Computed values

Compound	Space group	Case	Functional	Volume per atom [Å³ per atom]
rhombohedral V$_5$CN$_4$	R$\bar{3}$m, no. 166	at 9 GPa	PET-MAD-S 1.6 (machine-learned potential)	8.4